First-principles data

| Compound | Case | Theory | Remark | Mo–H bond length [Å] | Mo-Mo bond length (min) [Å] | Longest Mo–Mo bond [Å] | Length of the Mo-Si bond to the adsorbed species [Å] |
|---|---|---|---|---|---|---|---|
| bare (110)-oriented molybdenum surface | surface Mo atom (bonded to H and 10 Mo, and to Si of the adsorbate; 0.1 Å above the adsorbate-free surface's top heavy atom) beside reacted SiH2Cl2 (split into SiH2 (on Mo) and 2 × Cl (on Mo)), coverage 0.89 × 10¹⁴ cm⁻² | r²SCAN+rVV10 | other products may be lower | 1.83 | 2.67 | 3.19 | 2.53 |